{"compound": "bare Cu(111)", "system": "surface Cu atom (bonded to 9 Cu, and to Ge of the adsorbate; level with the adsorbate-free surface's top heavy atom) beside intact adsorbed GeCl2, coverage 1.14 per nm²", "method": "PBEsol ΔSCF on r²SCAN+rVV10 geometries", "remark": "its lab check passed, but had no case like this; at best metastable, as a reacted form is lower", "Cu 2p3/2 binding energy (referenced to the Fermi level, calibrated to one measured line) [eV]": 933.03, "Cu 2p3/2 binding energy shift relative to the substrate peak [eV]": 0.22}